First-principles data

[MS2] antifluorite lithium sulphide, +2% isotropic strain within the (001) plane: E_strained − E_unstrained = 3.239 meV per atom, avg. in-plane stress (+ = tension) = 1.949 GPa
[WC] cobalt platinum palladium silicide CoPtPd2Si4 (space group Pm), +1.5% [001] uniaxial strain: average DOS within approximately ±0.2 eV of the Fermi level = 0.271 states/eV per atom
[TPSS] HfTeF2 (space group P4/mmm), +2% isotropic strain within the (001) plane: volume per atom = 24.6 Å3/atom
[DFT (PBE)] Cr5B2Si (space group I4/mcm): magnetization M = 0.00 Bohr magnetons per atom